DFT results

When tetragonal Y₈Al in No. 139 is calculated with DFT (PBEsol), the DOS near E_F (about ±0.2 eV) is 1.626 states/eV per atom, the G_VRH is 21.73 GPa, the VRH-averaged elastic modulus E is 56.09 GPa, the C11 is 75.97 GPa, the C12 is 19.12 GPa and the C13 is 37.79 GPa.